DFT results

## orthorhombic MgAuO₂ [Cmmm]
r2SCAN meta-GGA results
theoretical density: 8.783 g cm⁻³
lattice parameter a: 5.635 angstrom
lattice constant c: 3.031 angstrom

## tetragonal Nb₂MoWO₁₀ [P4̄m2]
r2SCAN meta-GGA results
theoretical density: 5.266 g cm⁻³
mean Mo–neighbor distance (4 nearest neighbors): 1.807 angstrom

## triclinic Co₂NiPt₇Cu₆ [P1]
DFT (PBEsol) results
theoretical density: 15.47 g cm⁻³
mean NN distance: 2.520 angstrom
lattice parameter a: 4.636 angstrom
b: 5.388 angstrom
lattice constant c: 9.010 angstrom
mean Ni–neighbor distance (12 nearest neighbors): 2.695 angstrom

## monoclinic Sc₂In₄Te₃S₅ [Pm]
r2SCAN+D3(BJ) results
theoretical density: 4.682 g cm⁻³
mean NN distance: 2.571 angstrom
lattice parameter a: 6.943 angstrom
b: 4.026 angstrom
lattice constant c: 14.28 angstrom
conventional-cell β: 104.0 deg

## monoclinic TaNb₂Mo₇W [Cm]
r2SCAN meta-GGA results
theoretical density: 11.38 g cm⁻³
mean NN distance: 2.737 angstrom
lattice parameter a: 16.27 angstrom
b: 3.186 angstrom
lattice constant c: 7.137 angstrom
conventional-cell β: 105.3 deg

## Ir2Pd2Co3NiSi4 [Fmm2]
r2SCAN meta-GGA results
theoretical density: 10.62 g cm⁻³
mean NN distance: 2.295 angstrom
lattice parameter a: 7.047 angstrom
b: 7.059 angstrom
lattice constant c: 11.89 angstrom
mean Ni–neighbor distance (8 nearest neighbors): 2.398 angstrom

## monoclinic Sn₄Ge₄SeSTe₆ [Pm]
DFT (PBEsol) results
theoretical density: 6.316 g cm⁻³
mean NN distance: 2.873 angstrom
lattice parameter a: 7.303 angstrom
b: 4.216 angstrom
lattice constant c: 14.23 angstrom
conventional-cell β: 99.85 deg

## Ce3YAg8In4 [Pm-3m]
DFT (PBEsol) results
theoretical density: 8.993 g cm⁻³
mean NN distance: 2.994 angstrom
lattice parameter a: 6.967 angstrom
mean Ce–neighbor distance (8 nearest neighbors): 3.032 angstrom
mean Y–neighbor distance (8 nearest neighbors): 2.972 angstrom

## rhombohedral BaAlGaB₂O₇ [R3]
r2SCAN meta-GGA results
theoretical density: 3.331 g cm⁻³
mean NN distance: 1.566 angstrom
lattice parameter a: 5.041 angstrom
lattice constant c: 24.98 angstrom
mean Ga–neighbor distance (4 nearest neighbors): 1.836 angstrom
mean Al–neighbor distance (4 nearest neighbors): 1.740 angstrom

## triclinic Au₂Cu₃AgIn₈ [P1]
r2SCAN meta-GGA results
theoretical density: 9.246 g cm⁻³
mean NN distance: 2.746 angstrom
lattice parameter a: 6.851 angstrom
b: 6.945 angstrom
lattice constant c: 6.960 angstrom
mean Ag–neighbor distance (10 nearest neighbors): 2.843 angstrom

## tetragonal Hf₂ZrCu₅ [I4/mmm]
r2SCAN meta-GGA results
theoretical density: 10.32 g cm⁻³
mean NN distance: 2.669 angstrom
lattice parameter a: 4.577 angstrom
lattice constant c: 23.54 angstrom
mean Zr–neighbor distance (9 nearest neighbors): 2.787 angstrom
mean Hf–neighbor distance (9 nearest neighbors): 2.756 angstrom

## trigonal Al₃B₃N₃Sb₂P [P31m]
r2SCAN meta-GGA results
theoretical density: 4.453 g cm⁻³
mean NN distance: 1.829 angstrom
lattice parameter a: 5.747 angstrom
lattice constant c: 5.606 angstrom
mean P–neighbor distance (3 nearest neighbors): 1.917 angstrom
mean Sb–neighbor distance (3 nearest neighbors): 2.246 angstrom